{"compound": "Y2MnGa3", "space_group": "P63/mmc", "method": "HSE06", "calculated band gap [eV]": 0.00}
{"compound": "(010)-oriented GaAlS3 surface", "space_group": "Pnma", "system": "film 3.6 angstroms in thickness", "method": "vdW-DF2", "calculated band gap [eV]": 2.51}
{"compound": "Ag5Sn", "space_group": "Cmmm", "system": "(100) surface, 8.4 Å film", "method": "r2SCAN", "calculated band gap [eV]": 0.00}
{"compound": "(0001)-oriented RhZn2Ga surface", "space_group": "P63/mmc", "system": "film 15.8 angstroms in thickness", "method": "HSE12s", "calculated band gap [eV]": 0.00}
{"compound": "Ca2Pb4TeSe3S2", "space_group": "Pmm2", "method": "LDA", "calculated band gap [eV]": 0.67}
{"compound": "Sn", "space_group": "Pa-3", "system": "(110) surface, 8.5 Å film", "method": "LDA", "calculated band gap [eV]": 0.00, "observed": "bulk Sn (α): band gap 0.0 eV (300 K, direct)"}
{"compound": "CaPdCuZn", "space_group": "R3m", "method": "HSE06", "calculated band gap [eV]": 0.00}
{"compound": "(11-20)-oriented Ru3CuAl2 surface", "space_group": "P-3m1", "system": "film 8.4 angstroms in thickness", "method": "HSE06", "calculated band gap [eV]": 0.00}
{"compound": "Ti2TaFe", "space_group": "I4/mmm", "method": "PBEsol", "remark": "doubtful: it relaxed to a cell whose proportions differ from the given one's by over 8%", "calculated band gap [eV]": 0.00}
{"compound": "ZrRu2Si2", "system": "(100) thin film, ≈8-Å-thick layer with the outermost Ru substituted by Ni, indices in the ordered crystal's lattice basis", "method": "HSE06", "calculated band gap [eV]": 0.00}
{"compound": "LiRhS2", "space_group": "P-3m1", "method": "LDA", "calculated band gap [eV]": 0.71}
{"compound": "Hf2S3Se", "space_group": "Pm", "method": "HISS+SOC", "calculated band gap [eV]": 1.83}